Simulation summary

Task: estimate the B3LYP-D4/C-PCM with no outer waters result for [Sb(C2H3O2)(OH)3]⁻(aq) (seesaw, singlet, ligand bound by 1 carboxyl O; ligand, in any protonation state: acetate).
Answer: Sb–O_carboxyl bond distance 2.551 Å, shortest Sb–O(hydroxo) bond distance 2.010 Å and d_max(Sb–OH) 2.063 Å